Calculated properties

formula & symmetry & functional & remark & formation energy [eV per atom] \\
\hline
Ag$_{2}$Cu$_{4}$Au$_{3}$Sn$_{3}$ & P3m1, trigonal & DFT-r2SCAN & doubtful: it includes the strain energy of another functional's geometry & 0.1 \\